DFT results

Task: estimate the G₀W₀@r²SCAN result for cubic CsNbF6 in Fm-3m, #225.
Answer: least direct gap by G0W0 from r2SCAN 10.73 eV and excess of the least direct gap over the band gap by G0W0 from r2SCAN 0.00 eV

Q: What does r2SCAN give for hexagonal SrPd2Pt6Te in P6/mmm, #191?
A: The energy of formation is -0.23 eV/atom.